{"formula": "CaCdGa3", "sg": "I-4m2", "xc": "OFR2", "DOS within ~0.2 eV of E_F [states/eV per atom]": 0.209}
{"formula": "rhombohedral Na2Hg2CaBi2", "sg": "R-3m, rhombohedral", "case": "+2% isotropic strain within the (0001) plane", "xc": "PBEsol+D3(BJ)", "DOS within ~0.2 eV of E_F [states/eV per atom]": 0.337}
{"formula": "BaCuSn3", "sg": "I4mm", "xc": "DFT (r2SCAN)", "DOS within ~0.2 eV of E_F [states/eV per atom]": 0.246}
{"formula": "monoclinic Hf3SSe3Te2", "sg": "Cm, monoclinic", "case": "+1.6% isotropic strain within the (100) plane", "xc": "DFT (LDA)", "DOS within ~0.2 eV of E_F [states/eV per atom]": 0.065}
{"formula": "monoclinic Y4Ru4Ga", "sg": "C2/m, monoclinic", "case": "using the Y4Co4Ga cell parameters", "xc": "DFT (r2SCAN)", "DOS within ~0.2 eV of E_F [states/eV per atom]": 0.942, "G_VRH [GPa]": 34.14, "Young's modulus E in the Hill approximation [GPa]": 92.96, "Hill-averaged Poisson ratio": 0.362, "polycrystalline longitudinal sound velocity [km s⁻¹]": 4.413, "isotropic aggregate V_S [km s⁻¹]": 2.055}
{"formula": "LaCoGe6", "sg": "P4/mmm", "xc": "DFT (r2SCAN)", "remark": "doubtful", "DOS within ~0.2 eV of E_F [states/eV per atom]": 0.540}
{"formula": "ZrVCu2Ge4", "sg": "P4mm", "xc": "WC", "DOS within ~0.2 eV of E_F [states/eV per atom]": 0.285}
{"formula": "trigonal NbCr3Al2C2", "sg": "P3m1, trigonal", "xc": "HSEsol+SOC", "DOS within ~0.2 eV of E_F [states/eV per atom]": 0.311}
{"formula": "cubic TaRhCu4", "sg": "F-43m, cubic", "xc": "optB86b-vdW", "DOS within ~0.2 eV of E_F [states/eV per atom]": 0.313}
{"formula": "Mg2Y3In", "sg": "P-3m1", "xc": "MS2", "DOS within ~0.2 eV of E_F [states/eV per atom]": 0.796}
{"formula": "monoclinic ordered Ta0.5Nb0.5N", "sg": "Cm, monoclinic", "xc": "DFT (PBEsol)", "DOS within ~0.2 eV of E_F [states/eV per atom]": 0.269}
{"formula": "rhombohedral BaZrP2", "sg": "R-3m, rhombohedral", "xc": "WC", "DOS within ~0.2 eV of E_F [states/eV per atom]": 0.193, "mean Fermi velocity ⟨v_F⟩ [10⁵ m/s]": 5.173}
{"formula": "orthorhombic GeSnC", "sg": "Ima2, orthorhombic", "xc": "hybrid DFT (HSE06)", "DOS within ~0.2 eV of E_F [states/eV per atom]": 0.383}
{"formula": "rhombohedral MoGa", "sg": "R-3m, rhombohedral", "xc": "DFT (PBEsol)", "DOS within ~0.2 eV of E_F [states/eV per atom]": 0.642, "mean Fermi velocity ⟨v_F⟩ [10⁵ m/s]": 5.707, "relative energy E_rel (reference: I41/amd structure) [meV per atom]": -68.06}
{"formula": "HfCuGa2", "sg": "Cmcm", "case": "at 4 GPa", "xc": "DFT (PBEsol)", "DOS within ~0.2 eV of E_F [states/eV per atom]": 0.460}
{"formula": "orthorhombic Sr6ZnIn", "sg": "Cmmm, orthorhombic", "xc": "DFT (LDA)", "DOS within ~0.2 eV of E_F [states/eV per atom]": 0.763}
{"formula": "hexagonal Au5Zn", "sg": "P-62m, hexagonal", "case": "-1% axial strain in the [0001] direction", "xc": "DFT (PBEsol)", "DOS within ~0.2 eV of E_F [states/eV per atom]": 0.278, "energy difference ΔE with respect to the unstrained lattice [meV per atom]": 0.649, "uniaxial stress (tension positive) [GPa]": -0.801}
{"formula": "monoclinic Zr2CoGe", "sg": "P2_1/m, monoclinic", "xc": "vdW-DF3-opt2", "DOS within ~0.2 eV of E_F [states/eV per atom]": 0.954}
{"formula": "monoclinic Ti3Co7", "sg": "C2/m, monoclinic", "xc": "vdW-DF-cx", "DOS within ~0.2 eV of E_F [states/eV per atom]": 1.137}
{"formula": "eta-AuSn4", "sg": "Ccce, orthorhombic", "xc": "HSE03", "remark": "doubtful: the k-mesh, or the interpolation on it, may be too coarse", "DOS within ~0.2 eV of E_F [states/eV per atom]": 0.379}
{"formula": "monoclinic ReAu3Cu", "sg": "C2/c, monoclinic", "case": "-3% isotropic strain within the (100) plane", "xc": "DFT (PBEsol)", "remark": "doubtful: the cells may differ in a second way, such as a distortion that only some of them made, so their differences needn't come from the stated change", "DOS within ~0.2 eV of E_F [states/eV per atom]": 0.873, "spin polarisation of the electronic states near the Fermi level [%]": 0.30, "largest atomic spin magnetic moment [μ_B]": 0.799, "energy difference ΔE with respect to the unstrained lattice [meV per atom]": 10.42, "avg. in-plane stress (+ = tension) [GPa]": -5.480}
{"formula": "monoclinic La4PtPS2", "sg": "P2/m, monoclinic", "xc": "DFT (PBEsol)", "DOS within ~0.2 eV of E_F [states/eV per atom]": 0.627}
{"formula": "hexagonal Ti2ZrRuN4", "sg": "P-6m2, hexagonal", "xc": "HSE03", "DOS within ~0.2 eV of E_F [states/eV per atom]": 0.667}
{"formula": "Ni4AgCuAl2", "sg": "R-3m", "xc": "DFT (PBEsol)", "DOS within ~0.2 eV of E_F [states/eV per atom]": 0.562}